Simulation summary

crystal	symmetry	system	method	remark	result	experiment
SrHBr	P4/nmm	tellurium incorporated on the bromine sublattice, sublattice concentration 1/16	RPBE	-	total spin moment per cell 1 Bohr magnetons; largest single-site spin moment (m$_{max}$) 0.556 Bohr magnetons	-
HInO2	Pmn21	neutral O vacancy (site 2 of 2), 32-atom cell, from the pure elements	DFT-PBEsol	-	E$_{form}$ 4.12 eV	-
Ti$_{2}$Sb	I4/mmm	-	DFT-PBE	-	mean density of states in a window of roughly ±0.2 eV centred on E$_{F}$ 0.958 states/eV per atom	-
InP(110) slab	-	t$_{film}$ = 12.5 Å	DFT (LDA)	-	theoretical bandgap 1.15 eV	bulk InP (F-43m): band gap 1.35 eV (300 K)
ordered Ta$_{0.5}$Nb$_{0.5}$C	P3m1	neutral antisite tantalum on the niobium sublattice, calculated in a cell of 36 atoms	DFT-PBE	-	mean density of states in a window of roughly ±0.4 eV centred on E$_{F}$ 0.741 states/eV per atom	-
MnFeCo2	Imm2	-	DFT-PBEsol	-	E$_{f}$ 0.05 eV per atom	-
theta-Al2O3	C2/m	(100) surface, 11.5 Å film	HSE06@PBE	-	IP 8.29 eV	-
NaBiSeS	I4$_{1}$md	-	DFT (LDA)	doubtful: the cell and its end members may not have kept one structure	ΔH$_{mix}$ relative to NaBiS$_{2}$ (I41/amd) and NaBiSe$_{2}$ (I41/amd) 9.993 meV/atom	-
monoclinic Ga$_{2}$O$_{3}$(100) slab	-	t$_{film}$ = 18.2 Å	HSE06@PBE	-	IP 8.39 eV	-
TiSiO4	Cmmm	(010) surface, 6.4 Å film	DFT-PBE	-	mean NN distance 1.794 Å; vertical distance between the film's topmost and bottommost nuclei 5.729 Å; minimum interatomic distance 1.692 Å	-
InGaAsP(010) slab	Pmc2$_{1}$	t$_{film}$ = 21.5 Å	PET-OMat-S (machine-learned potential)	-	surface energy 0.49 J m⁻²	-
Mg$_{2}$CaSn$_{2}$S$_{5}$(100) slab	I4/mmm	t$_{film}$ = 8.0 Å	DFT-PBE	-	IP 4.68 eV	-
Ga5BiAl2O12	R3	-	SevenNet-l3i5 (machine-learned potential)	-	elastic stiffness c44 59.74 GPa; ω$_{max}$(Γ) of the simulation cell 696.5 cm^-1; ν$_{VRH}$ 0.315; polycrystalline P-wave velocity 6.388 km s⁻¹; polycrystalline shear wave velocity 3.319 km s⁻¹; θ$_{D}$ from the mean sound velocity 505.8 K	-
IrCoSi$_{2}$(001) slab	P2$_{1}$	t$_{film}$ = 13.7 Å	DFT-PBEsol	-	workfunction 4.75 eV	-
NbTiN2	P3m1	(11-20) surface, 6.4 Å film	DFT-PBE	-	mean density of states in a window of roughly ±0.2 eV centred on E$_{F}$ 0.593 states/eV per atom	-
TiRuRhAl	P4mm	-	DFT-PBEsol	doubtful: differences from other cells or methods may come from unequal k-meshes, smearings or other settings	elastic stiffness c44 104.0 GPa	-
GeBiTe$_{2}$(110) slab	P2/m	t$_{film}$ = 9.2 Å	DFT-PBE	doubtful	mean density of states in a window of roughly ±0.2 eV centred on E$_{F}$ 0.569 states/eV per atom	-
YSc$_{2}$InN$_{4}$	I-4m2	neutral indium vacancy, biaxial ε$_{∥}$ = -0.75% on (001), 40 atoms/cell	DFT-PBEsol	-	average outward breathing displacement of the defect's nearest neighbours 0.120 Å; largest displacement of a host atom 0.132 Å	-
Na$_{2}$PdH$_{4}$	I4/mmm	-	DFT-PBEsol	-	E$_{f}$ -0.26 eV per atom	-
CuZr$_{2}$(110) slab	C2/m	t$_{film}$ = 12.0 Å	r2SCAN+D3(BJ)-ATM	-	workfunction 3.35 eV	-
ordered W$_{0.5}$Mo$_{0.5}$Si$_{2}$(100) slab	C2/m	t$_{film}$ = 15.6 Å	revPBE	-	workfunction 4.36 eV	-
Al$_{2}$Pd$_{3}$	I4/mmm	neutral oxygen in an interstitial position, in the aluminum-rich limit, using a cell of 25 atoms	DFT-r2SCAN	doubtful	E$_{form}$ -1.67 eV	-
LaMn$_{2}$Si$_{2}$(101) slab	I4/mmm	t$_{film}$ = 7.5 Å	DFT-PBE	-	surface energy 1.60 J m⁻²	-
GeSi2	Cm	neutral Ge-on-Si antisite (site 2 of 8), 24-atom cell	DFT-r2SCAN	-	theoretical width of the largest electronic gap close to E$_{F}$ 0.683 eV; theoretical energy of the lowest unoccupied state relative to the highest occupied state 0.683 eV	-
HfTi2ZrS8	P2/m	-	PBE+D3(BJ)	-	crystallographic density D$_{x}$ 4.327 g/cc; mean NN distance 2.451 Å; a 6.060 Å; unit-cell parameter b 3.500 Å; c-axis length 11.25 Å; interaxial angle β in the conventional cell 90.19 °	-
IrPt$_{4}$(001) slab	I4/m	t$_{film}$ = 5.9 Å	PW91	-	mean density of states in a window of roughly ±0.2 eV centred on E$_{F}$ 1.845 states/eV per atom	-
SrMn$_{2}$O$_{4}$	C2/c	zinc incorporated on the manganese sublattice (site 1 of 2), sublattice concentration 1/8	DFT-PBE	doubtful: the moment doesn't fit the electron count, so bands are partly filled on this k-mesh	total spin moment per cell 3.819 Bohr magnetons; largest single-site spin moment (m$_{max}$) 2.917 Bohr magnetons	-
YLuSi$_{2}$O$_{7}$	C2	-	mBJ	-	reciprocal of the direction-averaged inverse hole effective mass 3.760 m_e	-
Ba$_{2}$HF$_{3}$	R3m	-	DFT-PBEsol	-	elastic stiffness c33 86.65 GPa; elastic stiffness c44 23.79 GPa; ν$_{VRH}$ 0.299; polycrystalline P-wave velocity 4.271 km s⁻¹; polycrystalline shear wave velocity 2.288 km s⁻¹; θ$_{D}$ from the mean sound velocity 282.0 K	-
Ge$_{2}$BiSbTe$_{5}$	R3m	scandium incorporated on the bismuth sublattice, sublattice concentration 1/4	SevenNet-0 (machine-learned potential)	doubtful: it includes the strain energy of another functional's geometry	ΔE$_{sub}$ -2.04 eV	-
ε-In$_{2}$S$_{3}$(0001) slab	-	t$_{film}$ = 11.9 Å	r2SCAN+rVV10	-	E$_{vac}$ − E$_{CBM}$ 5.88 eV	-
corundum-type In$_{2}$O$_{3}$(0001) slab	R-3c	t$_{film}$ = 9.8 Å	DFT-PBE	-	mean NN distance 2.105 Å; vertical distance between the film's topmost and bottommost nuclei 7.581 Å; minimum interatomic distance 2.012 Å	-